Computed values

## ThAl2 (P6/mmm), +2.4% [0001] uniaxial strain, lateral dimensions fixed
PBEsol results
electronic density of states near the Fermi level (within about 0.2 eV): 0.231 states/eV per atom
mean Fermi velocity ⟨vF⟩: 4.169 10⁵ m/s
energy difference ΔE with respect to the unstrained lattice: 3.992 meV/atom
applied uniaxial stress (σ > 0 for tension): 2.321 GPa

## hexagonal Cr2N, -0.75% isotropic strain within the (0001) plane
PBEsol results
electronic density of states near the Fermi level (within about 0.2 eV): 1.022 states/eV per atom
energy difference ΔE with respect to the unstrained lattice: 1.386 meV/atom
average in-plane stress (σxx + σyy)/2 (tensile > 0): -3.090 GPa

## CrMn5GaGe (Amm2)
SCAN results
remark: doubtful
electronic density of states near the Fermi level (within about 0.2 eV): 0.762 states/eV per atom
degree of spin polarisation around EF: -15.89 %
largest atomic spin magnetic moment: 2.681 μ_B

## WSiC2 (P3m1), +4.5% shear deformation between [11-20] and [1-100]
rVV10 results
electronic density of states near the Fermi level (within about 0.2 eV): 0.385 states/eV per atom

## SmS (Fm-3m), +1% uniaxial strain along [110]
PBEsol results
electronic density of states near the Fermi level (within about 0.2 eV): 4.028 states/eV per atom
mean Fermi velocity ⟨vF⟩: 0.522 10⁵ m/s
degree of spin polarisation around EF: 95.71 %
largest atomic spin magnetic moment: 5.468 μ_B
energy difference ΔE with respect to the unstrained lattice: 0.602 meV/atom
applied uniaxial stress (σ > 0 for tension): 0.914 GPa

## In (Im-3m), +2% strain applied along the [111] axis
BLYP results
electronic density of states near the Fermi level (within about 0.2 eV): 0.530 states/eV per atom
mean Fermi velocity ⟨vF⟩: 12.10 10⁵ m/s
energy difference ΔE with respect to the unstrained lattice: -0.940 meV/atom
applied uniaxial stress (σ > 0 for tension): -0.145 GPa

## Ag2Pb (Fm-3m)
r²SCAN results
electronic density of states near the Fermi level (within about 0.2 eV): 0.393 states/eV per atom
mean Fermi velocity ⟨vF⟩: 10.54 10⁵ m/s
C11: 52.89 GPa
C12: 59.12 GPa
C44: -5.94 GPa

## KLaHfNbO6 (F-43m), under 2.5 GPa
AM05 results
electronic density of states near the Fermi level (within about 0.2 eV): 0.231 states/eV per atom

## Zr2Nb2WRe (C2/m)
PBE+rVV10L results
electronic density of states near the Fermi level (within about 0.2 eV): 0.623 states/eV per atom

## ordered Cd0.5Hg0.5Te (R-3m)
PBE results
electronic density of states near the Fermi level (within about 0.2 eV): 0.575 states/eV per atom
mean Fermi velocity ⟨vF⟩: 5.861 10⁵ m/s

## ordered PtNiGe0.5Si1.5 (Pm), -1.6% isotropic strain within the (001) plane
PBEsol results
electronic density of states near the Fermi level (within about 0.2 eV): 0.259 states/eV per atom
energy difference ΔE with respect to the unstrained lattice: 6.309 meV/atom
average in-plane stress (σxx + σyy)/2 (tensile > 0): -4.657 GPa

## ZrTe2 (P-3m1)
vdW-DF-C09 results
electronic density of states near the Fermi level (within about 0.2 eV): 0.317 states/eV per atom
mean Fermi velocity ⟨vF⟩: 5.356 10⁵ m/s
free-carrier plasma energy averaged over all directions: 3.039 eV
in-plane Drude plasma frequency: 3.390 eV
c-axis Drude plasma frequency: 2.175 eV
ρ0λ averaged over transport directions: 31.22 10⁻¹⁶ Ω m²